At the HSE06 level, Cs₂La₂TeSe₃ (P3m1) (+3% equibiaxial strain in (112̄0)) (remark: doubtful) shows an electron effective mass of 0.56 m_e.

At the HLE17 level, Ti2RuSi2 (P4/mbm) shows a density of states within about 0.2 eV of the Fermi level of 0.666 states/eV per atom.

In the lab, TiO2 (I41/amd) shows a formation enthalpy of -939.7 kJ/mol (anatase, 298 K). At the rev-vdW-DF2 level, anatase (TiO₂) shows a formation energy of -3.27 eV/atom.

According to revTPSS, SrCaSe₄ (P4/nbm) has a calculated band gap of 0.65 eV.